Q: What does r²SCAN give for AuCu2Sc3 (No. 123)?
A: The wavelength (dip in reflectance) is 480 nm and the reflectance (dip in reflectance) is 26 %.

Q: What does r²SCAN give for BaPd2Au3 (P6/mmm)?
A: The volume is 21 Å³ per atom.